At the LAK ΔSCF on r2SCAN geometries level, the metal atom (of those within 4 Å) whose 1s level changes most at an O vacancy (charge +2) in reduced-density amorphous InGaZnO4 (ρ = 4.75 g cm⁻³) (remark: not checked against measurements; a learned potential made the glass; without the cell's charged background, about 0.2 eV higher per unit of positive charge; some sites aren't minima in HSE06; some sites include a lasting rearrangement of the glass) shows an avg. ΔBE(In 3d) (13 In sites, vs. mean In BE of the defect-free film) of 0.64 eV, a lower end of the range of In 3d binding-energy shifts ΔE_b at 13 In sites (zero at the In mean of the film without defects) of 0.02 eV, an In 3d BE shift vs. the defect-free film's In mean (highest of 13 sites occupied by In) of 1.13 eV and a ΔE_B(In 3d) relative to the In average in the defect-free film (mean of the 4 sites coordinated to 5 O) of 0.65 eV.

According to PBEsol ΔSCF on HSE06 geometries, an In atom (bonded to 5 O at 2.07 to 2.24 Å; 3.1 Å from the defect's centre; 3.3 Å into the amorphous In2O3 from the interface) at an O vacancy with added N (charge +4; spin moment 1 μB; 0.3 Å into the amorphous In2O3 from the interface) in a stack of HfO2 on In2O3 (both amorphous) (remark: atoms' shifts narrowly missed their lab check; one small model of the interface; the mean of any spin-split line; includes a wider rearrangement of the stack; atoms move off their sites) has an In 3d binding energy shift with respect to the same atom without the defect of 0.80 eV.

At the HSE06 ΔSCF on r2SCAN geometries level, an In atom (with a share of the trapped electrons; neighbours O at 2.15, 2.26, 2.28 and 2.31 Å; nearest metal Zn at 2.63 Å; 3.48 Å from the defect) at interstitial H (charge -1; as a hydroxyl; nearest metals Zn at 2.5 Å, Zn at 2.5 Å, In at 2.6 Å, In at 2.9 Å and In at 3.1 Å) in a-In-Zn-O (cation ratio In:Zn = 1:1) (remark: not checked against measurements; a learned potential made the glass; it may ionize in a larger cell; metals trap two of the electrons, and in HSE06 such forms are almost never as stable as charge +1; includes a lasting rearrangement of the glass; without the cell's charged background, about 0.2 eV higher per unit of positive charge) shows an E_B(In 3d) − ⟨E_B(In 3d, defect-free film)⟩ of -0.30 eV.

According to LAK ΔSCF on r2SCAN geometries, an In atom (with a share of the trapped electrons; neighbours O at 2.07, 2.13, 2.15 and 2.45 Å; nearest metal In at 2.91 Å; 2.76 Å from the defect) at interstitial H (charge -1; as a hydroxyl; nearest metals Ga at 2.7 Å, Ga at 2.7 Å, In at 2.8 Å, In at 2.8 Å and Ga at 3.2 Å) in a-In-Ga-O (cation ratio In:Ga = 3:1) (remark: not checked against measurements; a learned potential made the glass; metals trap two of the electrons, and in HSE06 such forms are almost never as stable as charge +1; includes a lasting rearrangement of the glass; without the cell's charged background, about 0.2 eV higher per unit of positive charge) has an E_B(In 3d) − ⟨E_B(In 3d, defect-free film)⟩ of -0.33 eV.

At the LAK ΔSCF on r2SCAN geometries level, an In atom (with a share of the trapped electrons; neighbours O at 2.17, 2.31 and 2.47 Å; nearest metal Ga at 2.87 Å; 1.45 Å from the defect) at an O vacancy with one H 2.0 Å away (charge -1; as H on metal; the missing O was bonded to 1 In and 2 Ga; the metals nearest to the vacant site are In at 1.5 Å, Ga at 2.0 Å, Ga at 2.6 Å, Zn at 3.3 Å and Ga at 3.4 Å) in amorphous multicomponent oxide with In, Ga and Zn cations in a mole ratio of 2:3:1 (remark: not checked against measurements; a learned potential made the glass; it may ionize in a larger cell; metals trap two of the electrons, and in HSE06 such forms are almost never as stable as charge +1; without the cell's charged background, about 0.2 eV higher per unit of positive charge) shows an E_B(In 3d) − ⟨E_B(In 3d, defect-free film)⟩ of -0.70 eV.

According to r2SCAN ΔSCF, an In atom (with a share of the trapped electrons; neighbours O at 2.13, 2.18, 2.24 and 2.39 Å; nearest metal Ga at 2.73 Å; 1.68 Å from the defect) at an O vacancy (charge 0; the missing O was bonded to 2 In and 1 Ga; nearest metals Ga at 1.5 Å, In at 1.7 Å, In at 2.2 Å, Ga at 3.3 Å and Ga at 3.5 Å) in amorphous In-Ga-Zn oxide (In:Ga:Zn = 1:1:2) (remark: not checked against measurements; a learned potential made the glass) has an E_B(In 3d) − ⟨E_B(In 3d, defect-free film)⟩ of -0.30 eV.

At the LAK ΔSCF on r2SCAN geometries level, an In atom (neighbours O at 2.07, 2.16, 2.18, 2.29, 2.30 and 2.33 Å; nearest metal In at 3.29 Å) in amorphous In-Ga-Zn oxide (In:Ga:Zn = 3:2:1) (defect-free, quenched sample 6) (remark: not checked against measurements; a learned potential made the glass) shows an E_B(In 3d) − ⟨E_B(In 3d, defect-free film)⟩ of -0.09 eV.

According to HSE06 ΔSCF on r2SCAN geometries, an In atom (neighbours O at 2.10, 2.17, 2.17 and 2.39 Å; H at 1.79 Å; nearest metal Zn at 3.02 Å; 1.79 Å from the defect) at an O vacancy with one H 2.7 Å away (charge -1; as H on metal; the missing O was bonded to 2 In and 2 Zn; the metals nearest to the vacant site are In at 1.7 Å, Zn at 1.9 Å, In at 2.0 Å, Zn at 2.7 Å and Ga at 3.6 Å) in amorphous multicomponent oxide with In, Ga and Zn cations in a mole ratio of 5:1:6 (remark: not checked against measurements; a learned potential made the glass; it may ionize in a larger cell; metals trap two of the electrons, and in HSE06 such forms are almost never as stable as charge +1; without the cell's charged background, about 0.2 eV higher per unit of positive charge) has an E_B(In 3d) − ⟨E_B(In 3d, defect-free film)⟩ of -0.19 eV.

According to r2SCAN ΔSCF, an In atom (with a share of the trapped electrons; neighbours O at 2.15, 2.17, 2.18 and 2.23 Å; nearest metal In at 2.96 Å; 3.28 Å from the defect) at interstitial H (charge -1; as a hydroxyl; nearest metals Ga at 2.4 Å, In at 2.5 Å, In at 2.6 Å, Ga at 3.1 Å and In at 3.2 Å) in amorphous In-Ga oxide (In:Ga = 1:1) (remark: not checked against measurements; a learned potential made the glass; metals trap two of the electrons, and in HSE06 such forms are almost never as stable as charge +1; includes a lasting rearrangement of the glass; without the cell's charged background, about 0.2 eV higher per unit of positive charge) has an E_B(In 3d) − ⟨E_B(In 3d, defect-free film)⟩ of 0.08 eV.

At the r2SCAN ΔSCF level, an In atom (neighbours O at 2.06, 2.13, 2.13, 2.14 and 2.23 Å; nearest metal In at 3.14 Å; 2.22 Å from the defect) at an O vacancy (charge +2; the missing O was bonded to 2 In and 1 Ga; nearest metals Ga at 2.1 Å, In at 2.2 Å, In at 2.3 Å, In at 3.1 Å and Zn at 3.4 Å) in amorphous multicomponent oxide with In, Ga and Zn cations in a mole ratio of 3:1:1 (remark: not checked against measurements; a learned potential made the glass; without the cell's charged background, about 0.2 eV higher per unit of positive charge) shows an E_B(In 3d) − ⟨E_B(In 3d, defect-free film)⟩ of 0.21 eV.

At the HSE06 ΔSCF on r2SCAN geometries level, an In atom (neighbours O at 2.07, 2.08, 2.09 and 2.13 Å; nearest metal Zn at 3.22 Å; 2.43 Å from the defect) at an O vacancy (charge +2; the missing O was bonded to 3 In; nearest metals In at 2.4 Å, In at 2.5 Å, Zn at 2.8 Å, In at 3.2 Å and In at 3.4 Å) in a-In-Zn-O (cation ratio In:Zn = 2:1) (remark: not checked against measurements; a learned potential made the glass; without the cell's charged background, about 0.2 eV higher per unit of positive charge) shows an E_B(In 3d) − ⟨E_B(In 3d, defect-free film)⟩ of 0.50 eV.

At the HSE06 ΔSCF on r2SCAN geometries level, an In atom (neighbours O at 2.15, 2.24, 2.25, 2.26 and 2.33 Å; H at 1.77 Å; nearest metal Ga at 3.29 Å; 1.77 Å from the defect) at interstitial H (charge -1; as H on metal; nearest metals In at 1.8 Å, Ga at 2.3 Å, Ga at 2.5 Å, In at 3.0 Å and In at 3.1 Å) in a-In-Ga-O (cation ratio In:Ga = 1:2) (remark: not checked against measurements; a learned potential made the glass; usually not the lowest form at this charge; without the cell's charged background, about 0.2 eV higher per unit of positive charge) shows an E_B(In 3d) − ⟨E_B(In 3d, defect-free film)⟩ of -0.21 eV.